Simulation summary

Formula & Space group & System & Method & Substitution energy [eV] \\
\hline
tetragonal Hf₂Ge & I4/mcm & Ti_Hf defect, on 1 of 16 sublattice sites & SevenNet-l3i5 (machine-learned potential) & 0.25 \\
orthorhombic CuAlSTe & I2₁2₁2₁ & Cd_Al defect, on 1 of 8 sublattice sites & r2SCAN+D3(BJ) & 1.04 \\
tetragonal MoRu₄Al₃ & I4/mmm & Ir_Ru defect, on 1 of 16 sublattice sites & r²SCAN & -0.61 \\
trigonal IrSn & P3̄m1 & Pt_Ir defect, on 1 of 18 sublattice sites & GGA-PBEsol & -0.94 \\